Simulation summary

At the PBE+D3(BJ) level, ordered W0.5Mo0.5Se2 (Pmma) (+3% biaxial strain in the (100) plane) shows an a-axis length of 12.61 angstrom, a b lattice parameter of 3.378 angstrom, a c-axis length of 5.853 angstrom, a volumetric mass density of 7.934 g/cm3, an average nearest-neighbor distance ⟨d_NN⟩ of 2.550 angstrom and a minimum first-shell coordination distance d_min of W of 2.547 angstrom.
At the GGA-PBEsol level, Mn2Fe2CoNi3 (P4mm) (+1.5% biaxial strain in the (001) plane) shows a DOS near E_F (about ±0.2 eV) of 1.194 states/eV per atom, a DOS spin polarization near E_F of 29.91 %, a maximum site-projected spin moment of 2.499 Bohr magnetons, an E_strain of 4.023 meV atom⁻¹ and a mean in-plane stress σ_∥ (positive = tensile) of 3.820 GPa.